DFT results

hybrid DFT (HSE06) gives a Si vacancy near the interface of pseudomorphic Si0.5Ge0.5 on Si(001) (2.1 Å into the Si0.5Ge0.5 from interface 1, at a site bonded to 1 Ge + 3 Si) (remark: one site in one model; shallow levels aren't counted) a lowest-energy charge state with the Fermi level at the Si0.5Ge0.5 valence band edge of 0.00 e and a charge state with the lowest formation energy for EF at the CBM of Si0.5Ge0.5 of -2 e.